Computed values

gaseous CrO2(NH2)2, name: diamidodioxochromium by PBE0-D3(BJ)//ωB97X-D3(BJ) (remark: not checked against measurements; the double hybrid and the other functionals disagree; a structure keeps a stray imaginary mode) => vertical ionization potential 9.25 eV, AIE 9.09 eV, vertical electron affinity 1.27 eV, AEA 2.15 eV
Hf0.5Zr0.5O2, tetragonal, S.G. P42/nmc, 3.12% of cation sites occupied by Ge, zero pressure, one Zr16Hf15GeO64 SQS by r2SCAN+rVV10 (remark: not checked against measurements) => BH 197 GPa, shear modulus (Voigt–Reuss–Hill average) 66 GPa